Simulation summary

Formula  Symmetry  Functional  Remark  Energy of mixing ΔE_mix (reference states: WPd4 and WAu4, both in space group I4/m) [meV/atom]
WPd2Au2  Cm  rSCAN  doubtful: it includes the strain energy of another functional's geometry  -108.2